Simulation summary

rev-vdW-DF2//r²SCAN+rVV10 predicts that tricarbonyl(2,3-dimethylbutadiene)ruthenium adsorbed on a full inhibitor layer of (dimethylamino)trimethylsilane (bound by SiMe3(NMe2) + H* → SiC3H9* + C2H7N; 2.8 per nm²), less one molecule per cell, on OH-terminated amorphous SiO2 (4.1 OH nm⁻²) (supercell area of 1.45 nm²) (remark: not checked against measurements; one patch of a glass that a learned potential made; the slab has a lower form) has an adsorption energy of the intact molecule, negative when bound of -0.57 eV.